First-principles data

AMSET without the carriers' screening of phonons (r2SCAN's bands fitted to HSE06's, with spin-orbit coupling) gives Zn₂Si₂BiAs₃ in C2 a mobility of electrons at 300 K by AMSET of 3216 cm²/(V s), a peak power factor with electrons at 300 K by AMSET of 10.2 μW/(cm K²), a Seebeck coefficient with 10¹⁹ electrons per cm³ at 300 K by AMSET of -83 μV/K, a peak figure of merit with electrons at 300 K for an assumed lattice of 0.26, a mobility of electrons at 300 K by AMSET along the second-best axis of 3331 cm²/(V s) and a rate at which polar phonons scatter electrons in the pure crystal at 300 K of 4.5 per ps.
r2SCAN+rVV10 predicts that the (103) surface of beta-BaZn2As2 in I4/mmm has an ionization energy of 3.87 eV.
r²SCAN gives the (102) facet of Li₃Mg₄Ni in P4/mmm a surface energy of 0.80 J/m².
r²SCAN predicts that ErFe₆Sn₄Ge₂ in P6/mmm has a density of 8.77 g/cm³, an energy above competing phases of 40 meV/atom and a states at Fermi level of 0.44 per eV per atom.